CCSD(T)//ωB97X-D3(BJ) gives the gas-phase ion-pair formation e⁻ + MoO2(NMe2) → MoO(NMe2)⁺ + O⁻ + e⁻ (remark: not checked against measurements; some of this molecule's thresholds have a large triples correction) a thermochemical threshold energy at 0 K of 12.60 eV.
ωB97X-D3(BJ) gives the transition state of the gas-phase silylation TiBr4 + Si2Cl6 → Ti(SiCl3)Br3 + SiBrCl3 (singlet path) a Si-Br distance (forming bond) of 2.40 Å and a Si-Br Mayer bond order (forming bond) of 0.75.
DFT (r2SCAN) gives polar orthorhombic (Pca21) ZrO₂ with Sc on 18.8% of the cation sites and compensating vacancies on 4.69% of the O sites (σ = 0, Zr₂₆Sc₆O₆₁ SQS (one configuration), monodomain, direction 1 = longest axis, direction 3 = +P defined from the fluorite structure) (remark: not checked against measurements; a more distorted form of the stress-free polar phase is lower; functionals disagree widely) a piezoelectric constant e33 of -0.09 C/m².
r2SCAN ΔSCF on r2SCAN+rVV10 geometries gives a Cl atom (in Cl3Hf; bonded to Hf; accepting an H bond from O) of the adsorbed product of the step O-H* + HfCl4 → O-HfCl3* + HCl on hydroxylated (111) surface of bixbyite-type Y₂O₃ with a bridging OH coverage of 3.1 nm⁻² (0.52 nm⁻² coverage) (remark: not checked against measurements; the product may have lower forms) a core-level Cl 2p3/2 binding-energy shift (relative to Cl bonded to Hf in gaseous HfCl4) of -3.12 eV, an initial-state part of the Cl 2p3/2 shift (relative to Cl bonded to Hf in gaseous HfCl4) of -2.20 eV and a final-state (screening) part of the Cl 2p3/2 shift (relative to Cl bonded to Hf in gaseous HfCl4) of -0.92 eV.
DFT-PBEsol gives Pt5P2 (C2/c) (r2SCAN structure, axes b < c < a) a product ρλ of resistivity and mean free path (constant mean free path, from the conductivity's mean over directions) of 17.7 ×10⁻¹⁶ Ω m².
rev-vdW-DF2 predicts that SiN* → N* + Si* on Co/Si-terminated CoSi(100) (remark: not checked against measurements) has a reaction energy (each species adsorbed separately) of 0.57 eV.
HSE06//r2SCAN+rVV10 gives H-terminated Si(110) (one H per top Si atom) with 4.8 HF per nm² adsorbed (1.25 nm² supercell) (remark: a rebuilt layer, which a real surface needn't reach; r2SCAN+rVV10 missed its lab check on level shifts) a shift of the vacuum level from the unmodified surface (against the potential deep in the slab) of 0.66 eV.
transition-state theory on HSE06-D3(BJ)//r2SCAN+rVV10 predicts that the reaction O-H* + MoCp2H2 → O-MoH2(C5H5)* + CpH (MoCp2H2 = bis(cyclopentadienyl)dihydridomolybdenum) on amorphous SiO₂ with 4.1×10¹⁴ OH/cm² (cell footprint 1.45 nm², gas pressure set to 10 Pa) (remark: r2SCAN+rVV10 missed its lab check on sticking probabilities; one patch of a glass that a learned potential made; the adsorbed and transition states count from slightly different forms of the surface; the product can fall back, so it assumes a further step that takes 1 s; the reference surface relaxed to a lower form; the slab has a lower form; with estimated vibrations) has a log10 of the net rate per site in s⁻¹, ignoring competing reactions (150 °C) of -9.6, a log10 of the net rate per site in s⁻¹, ignoring competing reactions (250 °C) of -8.0, a log10 of the net rate per site in s⁻¹, ignoring competing reactions (350 °C) of -6.3 and a log10 of the net rate per site in s⁻¹, ignoring competing reactions (450 °C) of -5.0.
r2SCAN+rVV10 on r2SCAN geometries predicts that Li interstitial in a-Nb₂O₅ (EF halfway between the valence and conduction band edges) (remark: not checked against measurements; a learned potential made the glass) has a most stable charge state of 1 e.
CCSD(T)//ωB97X-D3(BJ) predicts that the gas-phase dissociative ionization e⁻ + SiH(OMe)2 → SiH(OMe) + OCH3⁺ (rearranged) + 2 e⁻ (remark: not checked against measurements) has a thermochemical threshold energy at 0 K of 10.48 eV.
PBE0-D3(BJ)//ωB97X-D3(BJ) gives the gas-phase ion-pair formation e⁻ + IrOCl4 → IrCl4⁺ + O⁻ + e⁻ (remark: not checked against measurements) a thermochemical threshold energy at 0 K of 10.89 eV.
CCSD(T)//ωB97X-D3(BJ) predicts that the splitting of GaH(g) into atomic gallium and atomic hydrogen (remark: not checked against measurements) has a bond dissociation energy at 0 K of 2.80 eV.
HISS gives amorphous indium gallium zinc oxide (In:Ga:Zn = 1:1:4 in atomic ratio) with interstitial fluorine (Fermi energy at EC, chemical potential set by ½F₂) (remark: a learned potential made the glass; not checked against measurements) a standard deviation over sites of the formation energy (charge -1) of 0.18 eV.
r2SCAN + dilute-defect thermodynamics predicts that HfAl (Cmcm, #63) (0.2 atomic percent excess hafnium) (remark: this method missed its lab check on diffusion in compounds) has an effective activation energy at 300 °C of diffusion by the Al interstitial, formation plus migration (along b) of 5.57 eV.
ωB97M(2) with measured sublimation enthalpies and rev-vdW-DF2's formation energy of the solid gives the reaction 1/2 [Cu(iPr-amd)]2(g) + 3 Al(CH3)3(g) → CuAl2(s) + Al(iPr-amd)(CH3)2(g) + 7/4 C2H4(g) + 7/2 CH4(g) (iPr-amd: N,N'-diisopropylacetamidinate) (remark: the same calculation in ωB97M-V missed its lab check) a reaction enthalpy at 298 K of -2.40 eV.
hybrid DFT (HSE06) predicts that F at an interstitial site paired with H at an interstitial site (Fᵢ–Hᵢ) in baddeleyite-type hafnium oxide (charge +1, spin 1/2, about C1 symmetry, nucleus: Hf with 7 O at 2.04 to 2.24 Å, 4.25 Å from the atom with the most spin) (remark: the isotropic part lacks core polarization) has an isotropic ¹⁷⁷Hf hyperfine coupling a of 10.9 MHz and an axial ¹⁷⁷Hf hyperfine coupling b (A∥ = a + 2b) of 2.61 MHz.